First-principles data

[r²SCAN] Ge4HfNi6 (P-6m2): G = 62 GPa, E-modulus = 166 GPa
[r2SCAN+U+rVV10] anatase titania (I4_1/amd): ρ = 3.88 g/cm^3, energy relative to competing phases = 10 meV per atom [measured: density 3.9 g/cm³ (anatase, specific gravity)]
[r2SCAN+rVV10] (102) Al2GeSe surface (I-42d): E_surf = 0.90 J m⁻²
[r²SCAN] skutterudite rhodium triarsenide: ρ = 7.09 g/cm^3, energy relative to competing phases = -68 meV per atom, crystal binding energy relative to isolated atoms = 4.01 eV per atom, D(EF) = 0.01 per eV per atom [measured: density 7.21 g/cm³ (skutterudite, 298 K, X-ray density)]